DFT results

r2SCAN+rVV10 gives a free film of polar orthorhombic (Pmn21) HfO2 (bare, from bulk and surface energies alone) (remark: this method missed its lab check; rough under about 2 nm) a thickness below which it is more stable than the monoclinic (P21/c) phase (at that phase's density) of 0.88 nm.

RPBE on r2SCAN geometries predicts that a knocked-on nitrogen atom in AlN (space group P6_3mc, No. 186) (WZ, 4 bonds to Al, 192-atom cell, 0 K, knock-on ≈3° off [000-1], 3° from head-on with a bonded atom, impact parameter b = 0.1 Å to Al 1.9 Å ahead, E_PKA = 117 eV, single run) (remark: not checked against measurements) has a max. PE over trajectory frames (perfect lattice taken as zero) of 75.96 eV.